underdense amorphous InGaZnO$_{4}$ of density 4.75 g/cm³, O atom (neighbours Ga at 1.82 Å (which has 3 O), Zn at 1.96 Å (4 O), In at 2.06 Å (4 O); 2.75 Å from the defect) at an O vacancy holding one H (charge 0; as H on metal; the missing O was bonded to 2 In and 1 Ga; nearest metals Ga at 1.8 Å, In at 2.2 Å, In at 2.4 Å, Ga at 3.3 Å and Zn at 3.3 Å) | r2SCAN (remark: a learned potential made the glass; it may ionize in a larger cell; this form is never the stable one in HSE06) | N$_{s}$↑ − N$_{s}$↓ in the atom's PAW sphere: 0.007 electrons | p contribution to the atom's net spin in its projector augmented-wave (PAW) sphere: 0.026 electrons